Calculated properties

CoCl₂ (P3̄m1) was studied in LDA+U, where its largest spin moment on one atom equals 2.553 μB. Measurements on CoCl2 (rhombohedral, R-3m) find an ordered moment of 3.1 μB (for Co, neutron diffraction).
InGa₂PSb₂ (Imm2) (+2.4% strain applied along the [100] axis) was studied in PBE, where its volume equals 29.4 Å³/atom.
Within r²SCAN, Hf₃Ti₃N₄O₆ (Cm) (+2.4% biaxial strain parallel to (001)) is found to have a mean electron mass of 1.38 m_e.
AlGa₃Bi₄ (P4̄3m) was studied in PBEsol (remark: doubtful), where its density of states within about 0.2 eV of the Fermi level equals 0.072 states/eV per atom.
PbHgSSe (R3m) was studied in LDA, where its mean electron mass equals 0.22 m_e.
Zn₂SeTe (Pm) (-0.75% biaxial strain parallel to (001)) was studied in HSE06@PBE, where its calculated band gap equals 1.89 eV. Experiment gives unstrained ZnSe0.5Te0.5 (alloy, F-43m) a band gap of 2.3 eV.
Within PBE, Fe₆GaSn (P6̄m2) is found to have a lattice constant a of 5.315 Å, a lattice constant c of 4.272 Å, a density of 8.317 g/cm³, a mean distance to the nearest neighbour of 2.534 Å, a shortest distance from Fe to its first shell of neighbours of 2.448 Å and a longest distance from Fe to its first shell of neighbours of 2.867 Å.
In₂GaAl₃N₆ (Cm) (-2.4% strain applied along the [100] axis) was studied in PBEsol, where its volume equals 12.0 Å³/atom.
Within MS2, AuLiGa2 (Fm-3m) is found to have a density of states within about 0.2 eV of the Fermi level of 0.279 states/eV per atom and a mean Fermi velocity of 10.61 10⁵ m/s.
HfNiGeSi (Pm) (-1.2% biaxial strain parallel to (001)) was studied in SCAN, where its density of states within about 0.2 eV of the Fermi level equals 0.495 states/eV per atom.
Mo₃SnS₅Se₃ (P3m1) (-3% strain applied along the [112̄0] axis) was studied in GFN1-xTB (tight binding) (remark: doubtful: it relaxed to a cell whose proportions differ from the given one's by over 8%), where its volume equals 17.9 Å³/atom.
K₂PtH₆ (Fm3̄m) was studied in vdW-DF, where its shear modulus (Hill average) equals 9.53 GPa, its Young's modulus (Hill average) equals 24.14 GPa, its elastic constant C11 equals 29.11 GPa, its elastic constant C12 equals 11.29 GPa and its elastic constant C44 equals 9.97 GPa.